Calculated properties

Task: estimate the HSE06 on r²SCAN geometries result for an O atom (bonded to 1 In, 1 Ga and 2 Zn; 2.92 Å from the defect) at an O vacancy (charge 0; the missing O was bonded to 1 In and 2 Ga; nearest metals Ga at 1.6 Å, In at 1.7 Å, Ga at 2.5 Å, Zn at 3.0 Å and Ga at 3.5 Å) in low-density non-crystalline InGaZnO4 (mass density 5.53 g/cm³) (remark: such values missed their lab check; a learned potential made the glass).
Answer: quadrupole coupling C_Q of ¹⁷O 2.71 MHz

Task: estimate the LAK on r²SCAN geometries result for an O atom (bonded to 1 In, 1 Ga and 2 Zn; 2.48 Å from the defect) at an O vacancy holding two H (charge 0; as two H on metals; the missing O was bonded to 2 In and 2 Ga; nearest metals Ga at 1.7 Å, Ga at 2.2 Å, In at 2.4 Å, In at 2.4 Å and Zn at 3.6 Å) in amorphous phase of In-Ga-Zn-O with 4:2:3 cation stoichiometry (remark: such values missed their lab check; a learned potential made the glass).
Answer: quadrupole coupling C_Q of ¹⁷O 4.16 MHz